DFT results

We ran PET-OMat-S (machine-learned potential) on rutile ZnF₂ (space group P4₂/mnm, no. 136) (uniaxial strain ε = -1.5% along [001]) and found that its strain energy is 0.950 meV per atom and its applied uniaxial stress (σ > 0 for tension) is -1.676 GPa.
We ran EAM (force field) on Mo (space group Im-3m) (+2.4% uniaxial strain along [111]) and found that its strain energy is 7.707 meV per atom and its applied uniaxial stress (σ > 0 for tension) is 6.441 GPa.